## Sr-Ag-Zn compound Sr2Ag2Zn15 (space group R-3m)
r2SCAN results
partial DOS of Sr 4d states at EF per eV and Sr atom: 0.81
partial DOS of Ag 4d states at EF per eV and Ag atom: 0.041
partial DOS of Zn 3d states at EF per eV and Zn atom: 0.008

## BaPtAs2 (space group P2/m)
r2SCAN+rVV10 results
average QTAIM charge of Ba: 1.34 e
average QTAIM charge of Pt: -0.64 e
average QTAIM charge of As: -0.35 e

## C14H11Cl2N (space group P21)
r2SCAN+rVV10 results
enthalpy of formation: -0.03 eV/atom

## lithium cobalt fluoride (LiCo2F6) (space group P42nm)
r2SCAN+U results
electron effective mass: 36.00 m₀